Simulation summary

Formula & Symmetry & System & Method & Remark & Result \\
\hline
TiTaN₂ & #141 & vanadium interstitial, alloy with ordered site occupancies & r2SCAN meta-GGA & - & QTAIM atomic charge q(V) 0.75 e; V magnetic moment 0 μ_B; V_rel 20.0 Å3; closest V-N contact 1.92 angstrom; closest V-Ti contact 2.12 angstrom; closest V-Ta contact 2.49 angstrom \\
amorphous In-Ga-Zn oxide (In:Ga:Zn = 1:1:2) & - & O atom (bonded to 2 In and 1 Ga at 1.84 to 2.13 Å), defect-free, quenched sample 7 & HSE06 on r2SCAN geometries & such values missed their lab check; a learned potential made the glass & oxygen-17 quadrupolar coupling C_Q 5.43 MHz \\
adsorbate-free monoclinic HfO₂(-111) & - & reaction ZrCp(NMe2)3 → Zr(C5H5)(NMe2)2* + NMe2* (dissociative adsorption), 1.31 nm² supercell & HSE06-D3(BJ)//r2SCAN+rVV10 & r2SCAN+rVV10 missed its lab check on barriers & ΔETS with reactants at infinite separation as reference -2.25 eV; barrier for the reverse reaction 1.43 eV \\
single Mn atom adsorbed on Ag(111) at a biaxial strain of −1.5% & - & - & RPBE & not checked against measurements & Ea for hopping along the fast-diffusion direction 0.038 eV \\